Simulation summary

gas-phase reaction SnCl3(OEt) → SnHCl3 + MeCHO; r2SCAN-D4//PBE0-D3(BJ) (remark: not checked against measurements); reaction enthalpy at 298 K 87.5 kJ/mol
titanium disilicide in Fddd, N at a vacancy trap on the Si sublattice, N next to 1 Si and 3 Ti; r2SCAN; d_min(N-Si) 1.79 Å; d_min(N-Ti) 1.90 Å; off-centre distance of nitrogen from the closest ideal silicon site (vacated) 1.19 Å
amorphous In-Ga-Zn-O (In:Ga:Zn = 5:1:6), O atom (bonded to 2 In and 2 Zn at 1.95 to 2.27 Å), defect-free, quenched sample 1; r2SCAN (remark: such values missed their lab check; a learned potential made the glass); ¹⁷O C_Q 1.19 MHz; quadrupolar asymmetry parameter η_Q 0.36
pristine Cu(111) compared to a-SiO2 with a surface OH density of 4.1 per nm², initial uptake of tetrakis(dimethylamido)zirconium after the inhibitor butanethiol (100 Pa; a full layer wherever it stays), precursor at 10 Pa; transition-state theory on optB88-vdW//r2SCAN+rVV10 (no better than guessing on published processes) (remark: r2SCAN+rVV10 missed its lab check on sticking probabilities; first steps on ideal surfaces, not a film's selectivity; one patch of a glass that a learned potential made; the limits are for a further step that takes 1 s or no time; the slab has a lower form; this approach missed its lab check on selectivity; uptake on Cu(111) is rough; uptake on SiO2 may be too high); lower estimate of log10 of the relative uptake rate, Cu(111) vs. SiO2, at T = 150 °C -35.5; lower estimate of log10 of the relative uptake rate, Cu(111) vs. SiO2, at T = 250 °C -30.3; upper bound on log10 of the uptake-rate ratio, Cu(111) to SiO2, at 150 °C -28.8; upper bound on log10 of the uptake-rate ratio, Cu(111) to SiO2, at 250 °C -24.9
silicon, substitutional O atom; r2SCAN (remark: may be far off, from a poor partition); Q_Bader(O), q = 0 -1.69 e; Q_Bader(O), q = -1 -1.71 e
dissociation of IrHF2 into IrF2 and H in the gas phase; CCSD(T)//ωB97X-D3(BJ) (remark: not checked against measurements); D_0 2.83 eV
clean Mo(110), tetrakis(dimethylamido)zirconium adsorbed, 1.12 nm² cell; r2SCAN+rVV10 (remark: crowded by its periodic images); E_ads of the molecule (negative = bound) -3.87 eV
Y-substituted wurtzite AlN (16.7% of all cation sites) with substitution limited to every second c-plane cation layer, stress-free, Al40Y8N48 cell, single domain; HSE06 (remark: not checked against measurements); e33 piezoelectric coefficient 1.63 C/m2; e31 piezoelectric coefficient -0.59 C/m2; e15 piezoelectric coefficient -0.40 C/m2; e31,f -1.24 C/m2
hcp Ru(11-20) under a thin melt-quenched SiO2 layer, layer of 38 atoms per nm², mean of 2 samples, 80 Å² surface cell; LAK + Boltzmann transport (remark: the same calculation in r2SCAN missed its lab check; a learned potential made the layer); complement of the specularity parameter, 1 - p (0 for specular scattering) 0.826; ⟨Δρ·d⟩ per surface, average over current directions, thick film 6.34 μΩ cm nm; resistivity size-effect coefficient per surface, Δρ × t, thick-film limit, transport along [0001] 3.40 μΩ cm nm; resistivity size-effect coefficient per surface, Δρ × t, thick-film limit, transport along [1-100] 9.28 μΩ cm nm
Al(C2H5)2Cl on Al-terminated Al3Ti(110); RPBE//rev-vdW-DF2 (remark: the same calculation in rev-vdW-DF2 missed its lab check; some starts fell apart, so it may be short-lived); binding energy to the surface (negative if bound) -0.24 eV; formation energy referenced to solid Al and gas-phase CH4, HCl and H2 1.90 eV
a rearranged form of amorphous Al2O3 with OH, after replacing 5.4 OH per nm² by Br, 1.11 nm² cell; r2SCAN+rVV10 (remark: a rebuilt layer, which a real surface needn't reach; one patch of a glass that a learned potential made); highest occupied state of the slab's upper half relative to the vacuum level -7.38 eV; local LUMO energy in the slab's upper half (vacuum level as zero) -3.68 eV
amorphous In-Ga-Zn-O (In:Ga:Zn = 2:2:1), Ga atom (bonded to 4 O at 1.83 to 1.86 Å) (the 2nd highest in coupling of 3 such), defect-free, quenched sample 8; HSE06 on r2SCAN geometries (remark: such values missed their lab check; a learned potential made the glass); ⁷¹Ga quadrupolar coupling constant C_Q 6.5 MHz
cyclo[CCCH2CH2CCH(O)CH2CH2] adsorbed on Ir(211); rev-vdW-DF2; shortest O-Ir distance (adsorbate O, surface Ir) 1.95 Å; shortest C-Ir distance (adsorbate C, surface Ir) 2.06 Å; O-C bond length of the adsorbed species 1.43 Å; max. C-C bond length (adsorbate) 1.56 Å
MgZn2-type BaMg2, r2SCAN structure; PBEsol; average carrier speed at the Fermi level 3.82 ×10⁵ m/s
the gas-phase reaction Si(OCH3)3(CH2CH2CH3) + SiH(OSiH3)3 → Si(OCH3)2(CH2CH2CH3)(Si(OSiH3)3) + CH3OH, second reactant: a molecular model of a hydride; surface modeled: silica; ωB97X-D3(BJ); Si-Si distance (new bond in the first product) 2.33 Å; Si-Si Mayer bond order (new bond in the first product) 0.89; Hirshfeld charge of the reaction-site Si atom in the first product 0.38 e; r_H–O (new bond in product 2) 0.96 Å; MBO(H–O) for the new bond in the second product 0.98
amorphous InGaZnO4 of low density (5.53 g/cm³), In atom (neighbours O at 2.07, 2.09, 2.22, 2.32, 2.35 and 2.39 Å; nearest metal Ga at 2.91 Å; 3.73 Å from the defect) at interstitial H (charge 0; as H on metal; nearest metals Zn at 1.8 Å, Zn at 1.8 Å, Zn at 3.4 Å, Zn at 3.4 Å and Ga at 3.5 Å); r2SCAN (remark: a learned potential made the glass; this method's Ga and In couplings were 30 to 70% too small in two measured radicals; the isotropic part lacks core polarization; this form is never the stable one in HSE06); ¹¹⁵In isotropic hyperfine coupling constant -14.6 MHz; principal ¹¹⁵In hyperfine coupling constant of least magnitude -14.3 MHz; principal value of A(¹¹⁵In) with the second-largest magnitude -14.6 MHz; largest-magnitude principal value of the ¹¹⁵In hyperfine tensor -14.9 MHz
the reaction cyclo[CH2CH2CH2CHCHCH]* → chd* + H* on Ru(10-11), chd: 1,3-cyclohexadiene; rev-vdW-DF2; length of the breaking C-H bond in the transition state 1.44 Å; magnitude of the TS imaginary frequency with the slab atoms held fixed 661 cm-1; net Bader charge of the adsorbate at the transition state -0.31 e; change in forward activation energy on including zero-point energy -0.09 eV
polar orthorhombic (Pca21) ZrO2 with Ge on 3.12% of the cation sites and uncompensated vacancies on 1.56% of the O sites, stress-free, one quasi-random Zr31GeO63 cell, uniform polarization reversal through the tetragonal structure; HSE06 on r2SCAN+rVV10 geometries (remark: not checked against measurements); ΔE_sw (switching barrier) 32.4 meV per formula unit
Zn(C2H5)(hfac)* → Zn(C2H5)* + hfac* on the Cu(111) surface, hfac: hexafluoroacetylacetonate; harmonic transition-state theory on optB88-vdW//rev-vdW-DF2 (remark: the same calculation in rev-vdW-DF2 missed its lab check on barriers); 200 °C forward rate constant, log10(k/s⁻¹) 9.9; 300 °C forward rate constant, log10(k/s⁻¹) 10.6; 400 °C forward rate constant, log10(k/s⁻¹) 10.9; common logarithm of the rate constant of the back reaction in s⁻¹ per site, at 300 °C and unit coverages 13.0; log10 of the reactive sticking coefficient at 300 °C 0.0
amorphous In-Ga-Zn oxide (In:Ga:Zn = 1:1:4), Zn atom (neighbours O at 1.92, 2.04, 2.08 and 2.11 Å; nearest metal Zn at 2.76 Å; 1.85 Å from the defect) at an O vacancy (charge +1; the missing O was bonded to 4 Zn; nearest metals Zn at 1.8 Å, Zn at 1.9 Å, Zn at 2.0 Å, Zn at 3.0 Å and Zn at 3.3 Å); HSE06 on r2SCAN geometries (remark: not checked against measurements; a learned potential made the glass; it may ionize in a larger cell; the isotropic part lacks core polarization; this form is never the stable one in HSE06); isotropic ⁶⁷Zn hyperfine coupling constant 32.6 MHz; smallest-magnitude principal value of the ⁶⁷Zn hyperfine tensor 28.8 MHz; principal value of A(⁶⁷Zn) with the second-largest magnitude 31.6 MHz; principal value of A(⁶⁷Zn) with the largest magnitude 37.4 MHz
iridium monosilicide (0 1 1) in Pnma, outer planes as cut: Si2/Si2/Ir2/Ir2 at depths of 0.0/1.1/1.9/2.1 Å, axes: 5.6 × 3.3 × 6.3 Å; r2SCAN+rVV10//rev-vdW-DF2 (remark: not checked against measurements); surface energy σ (at mid-range chemical potentials) 2.7 J m-2
Zn vacancy containing extra H near the interface of amorphous Al2O3 on amorphous InGaZn4O7, 2.4 Å into the amorphous InGaZn4O7 from interface 1; r2SCAN (remark: one site in one model; includes a wider rearrangement of the stack; not checked against measurements); hydrogen binding energy with respect to interstitial H 6.9 Å into amorphous InGaZn4O7 (positive = bound), Fermi level at the valence-band maximum of amorphous InGaZn4O7 0.57 eV; H dissociation energy to interstitial H 6.9 Å into a-InGaZn4O7, E_F at mid-gap of a-InGaZn4O7 0.47 eV; energy to release H to an interstitial site 6.9 Å into amorphous InGaZn4O7, Fermi level at the CBM of amorphous InGaZn4O7 0.47 eV
single gas-phase pair of neutral Mg and Tl atoms, lowest electronic state found, relative to the separate atoms; scalar-relativistic r2SCAN (remark: not checked against measurements); E_int at R = 0.6 Å 814.4 eV; E_int at R = 0.7 Å 487.0 eV; E_int at R = 0.8 Å 306.9 eV
polar Pca2_1 Hf0.5Zr0.5O2(001) slab between the (110) faces of two rhodium electrodes shorted together, 8 cation planes thick, ordered alloy, fcc Rh strained to fit the film, abrupt single-domain model, polarization counted from cubic fluorite; HSE06 band edges on the r2SCAN+rVV10 line-up (remark: this method missed its lab check); electron injection barrier at the electrode from which the polarization points away 2.81 eV; electron barrier height for polarization directed toward the interface 2.92 eV; hole barrier Φ_h at the interface with negative bound polarization charge 2.95 eV; depth of the valence-band maximum below the electrode Fermi level (P toward the interface) 2.85 eV
unsupported (010) nanosheet comprising 6 cationic layers of m-ZrO2 (P21/c), with 2 × (O added as a peroxide) on each face per 27 Å² cell; r2SCAN+rVV10 (remark: not checked against measurements; rough); triplet energy relative to the singlet 4.1 eV
tetragonal BaTiO3 in P4mm, Rh on Ti's site; r2SCAN (remark: the perfect host is probably unstable at 0 K); distance between Rh and its nearest neighbor O in the -1 charge state 2.06 Å; Rh off-site displacement, q = -1 0.12 Å; distance between Rh and its nearest neighbor O in the -2 charge state 2.07 Å; Rh off-site displacement, q = -2 0.12 Å
amorphous In-Ga-Zn-O (In:Ga:Zn = 4:2:3), Zn atom (bonded to 4 O at 1.89 to 2.07 Å), defect-free, quenched sample 3; HSE06 on r2SCAN geometries (remark: such values missed their lab check; a learned potential made the glass); C_Q(⁶⁷Zn) -22.6 MHz
gaseous Zr(OMe)4(CO)⁺, doublet, cation of: carbonyltetramethoxozirconium; ωB97X-D3(BJ); ZPVE 4.675 eV
the gas-phase reaction SnH3Me → SnH2 + CH4; ωB97M(2)//PBE0-D3(BJ) (remark: not checked against measurements); reaction enthalpy at 298 K 57.5 kJ/mol
RbBi2 in Fd-3m, r2SCAN structure; HSE06 + Boltzmann transport with a constant mean free path (remark: the same calculation in r2SCAN missed its lab check; without dispersion, so weakly bound layers or chains may lie too far apart); ordinary R_H at 295 K (low-field limit, negative if electron-like) -0.572 ×10⁻¹⁰ m³/C
Ga DB (As_2O back-bonded) near Al2O3/In0.5Ga0.5As(001) with cation termination, 0.5 Å into the In0.5Ga0.5As from interface 2, the lower cation-terminated (001) face of In0.5Ga0.5As against Al2O3, total charge 0, reaction: Ga-H + H2O → Ga-OH + H2; RPBE + transition-state theory with a kT/h prefactor (remark: one path at one site in one model; an end point may not be fully relaxed; more than one step, with one saddle converged; not checked against measurements); log10(k_forward [s⁻¹]), ZPE included, at 125 °C 5.5; log10(k_forward [s⁻¹]), ZPE included, at 400 °C 8.8
clean germanium-terminated silicon (001) surface, 2×1, reaction PH3(g) → PH2* + H* (dissociative adsorption) at the two atoms of one dimer (bare Ge and bare Ge), 2.36 nm² cell; r2SCAN+rVV10; formed P-Ge bond length in the final state (FS) 2.34 Å; formed H-Ge bond length in the final state (FS) 1.53 Å